{"formula": "half-Heusler NiMnSb", "sg": "F-43m", "case": "(110) surface plane, 4.2 Å film", "xc": "DFT (PBE)", "surface energy σ [J/m2]": 1.16}